Computed values

formula; space group; case; functional; QP band gap E_g (G0W0/HSE06, with SOC) [eV]; splitting between majority- and minority-spin CBMs (HSE06-based G0W0, SOC included) [eV]; energy of the lowest unoccupied d state above the CBM (G0W0 on HSE06, with SOC) [eV]
CuMo2F8; P2/m; start: HSE06; spin-polarised G0W0@HSE06 (with r2SCAN+U's spin-orbit coupling added); 4.67; 1.04; 0.00
LiFeCr4S8; #2; start: HSE06; spin-polarised G0W0@HSE06 (with PBEsol+U's spin-orbit coupling added); 1.29; 1.31; 0.00
GeV2O4; Fd-3m; start: HSE06; spin-polarised G0W0@HSE06 (with PBEsol+U's spin-orbit coupling added); 2.44; 0.00; 0.96